Calculated properties

Compound  System  Functional  d(Ge–H) [Å]  Centre-to-ligand Ge–Br distance [Å]  Br–Ge–Br interatomic angle [deg]  Bromine–germanium–hydrogen angle [deg]
gaseous GeHBr2⁺  singlet, cation of: dibromogermyl radical  ωB97X-D3(BJ)  1.518  2.183  119  120